Computed values

TiNbRu2 (C2/m) by HSE06 => electronic density of states near the Fermi level (within about 0.4 eV) 0.709 states/eV per atom
Ru₄Ni₂Al₃Ga₃ (I4/mmm, no. 139) by WC => electronic density of states near the Fermi level (within about 0.4 eV) 0.580 states/eV per atom
Ir6Zn3ZrAl2 (Immm) by LDA => electronic density of states near the Fermi level (within about 0.4 eV) 0.245 states/eV per atom
rutile-type ruthenium oxide by HISS => electronic density of states near the Fermi level (within about 0.4 eV) 0.092 states/eV per atom